DFT results

compound	case	theory	remark	core-level Al 2p3/2 binding-energy shift (relative to the substrate's own line) [eV]
bare amorphous Al2O3	surface Al atom (bonded to 3 O, and to C of the adsorbate; level with the adsorbate-free surface's top heavy atom) beside reacted SiMe3(NMe2) (split into C4H12NSi (on Al and O) and CH3 (on Al)), coverage 0.90 per nm²	HSE06 ΔSCF on r²SCAN+rVV10 geometries	its lab check passed, but had no case like this; one small patch, and a learned potential made the glass; other products may be lower	-1.05
AlN(10$\bar{1}$0) (clean surface)	surface Al atom (bonded to 3 N, and to F of the adsorbate; 0.1 Å below the adsorbate-free surface's top heavy atom) beside intact adsorbed hexafluorobutadiene, θ = 1.08 nm⁻²	HSE06 ΔSCF on r²SCAN+rVV10 geometries	its lab check passed, but had no case like this; at best metastable, as a reacted form is lower	0.81